Computed values

r2SCAN predicts that the potassium interstitial (Kᵢ) in luzonite Ga₃AlAs₄ (ordered alloy) has a Bader charge of the K atom in charge state +1 of 0.60 e.